| Compound | Space group | Method | Enthalpy of formation [eV/atom] |
|---|---|---|---|
| Mg3Sc2Au2Zn | P-4m2 | r2SCAN meta-GGA | -0.52 |